When BuPO3H2 adsorbed on α-cristobalite SiO2(101) with 2.4 OSiMe3 and 2.4 OH per nm² (not dissociated, surface concentration 0.61E14 cm-2) is calculated with r2SCAN+rVV10 (remark: distant slab atoms move, so it may depend on the cell's size; one of several forms of this termination), the shortest H···O hydrogen-bond distance (surface O-H donor) is 1.60 Å, the largest change in P-O bond length on adsorption is -0.028 Å and the largest change in O-H bond length on adsorption is 0.023 Å.